β-Si3N4(10-10) with 4.5 NH2 and 4.5 NH per nm², after replacing 1.5 NH2 per nm² by F, reaction NH2(surface) + 1/2 F2(g) → F(surface) + 1/2 N2(g) + H2(g), 1.32 nm² cell; HSE06//r2SCAN+rVV10 (remark: not checked against measurements); integral reaction energy at this coverage, averaged from zero coverage -2.94 eV